DFT results

With r2SCAN+SOC, we obtain for a neutral Ir monovacancy (VIr) in AlIr2HfSr (I-4m2, no. 119) (simulation box of 25 atoms) an electronic density of states near the Fermi level (within about 0.4 eV) of 0.524 states/eV per atom.

With PBEsol, we obtain for the (10-10) face of TiPo (P6<sub>3</sub>/mmc) (9.7 Å film) an electronic density of states near the Fermi level (within about 0.2 eV) of 1.310 states/eV per atom.

Calculations on Co incorporated on the Mn sublattice (Co<sub>Mn</sub>) (15-fold site) in Mn<sub>5</sub>Si<sub>3</sub> (P6<sub>3</sub>/mcm) (1 in 20) with PET-OMat-S (machine-learned potential) yield a substitutional energy of 0.02 eV.

Calculations on SrGa<sub>2</sub>S<sub>4</sub> (I422) with PBEsol (remark: doubtful: two programs disagree under PBEsol) yield a mean atomic volume of 22.9 Å3/atom.

With PBE0, we obtain for a neutral Se self-interstitial (Se<sub>i</sub>) in ordered CdS<sub>0.2</sub>Se<sub>0.8</sub> (I-4) (30-atom cell) a theoretical widest DOS gap near the Fermi level E<sub>F</sub> of 2.001 eV and a theoretical energy of the lowest unoccupied state relative to the highest occupied state of 2.001 eV.

With r2SCAN, we obtain for TiNb (Pm-3m) a formation energy of 0.10 eV atom⁻¹.

With MACE-MPA-0 (machine-learned potential), we obtain for Ta<sub>2</sub>Fe<sub>3</sub>Co (P6<sub>3</sub>/mmc) a K<sub>0</sub> of 187 GPa.

Calculations on P incorporated on the Ge sublattice (P<sub>Ge</sub>) (site 9 of 12) in ordered Sn<sub>0.0625</sub>Ge<sub>0.75</sub>Si<sub>0.1875</sub> (Pm) (1 in 24) with HSE06 yield a theoretical energy of the lowest unoccupied state relative to the highest occupied state of 0.000 eV.

Calculations on Ti<sub>3</sub>Ir<sub>2</sub>In<sub>3</sub> (P-62m) with PET-MAD-S 1.6 (machine-learned potential) (remark: without LO-TO splitting) yield a maximum zone-center phonon frequency (no LO-TO splitting) of 335 cm⁻¹.

With PET-OMAD-S (machine-learned potential), we obtain for BaRu<sub>2</sub>Sb<sub>2</sub> (Fmmm) a mean atomic volume of 23.5 Å3/atom.

Calculations on a neutral Li interstitial in Ba2ScBiO6 (R-3) (30-atom cell) with r2SCAN yield a maximum local spin moment of 0.183 μ_B.

With PBEsol, we obtain for Ti4Hf3C3N4 (I4mm) an electronic density of states near the Fermi level (within about 0.4 eV) of 0.317 states/eV per atom.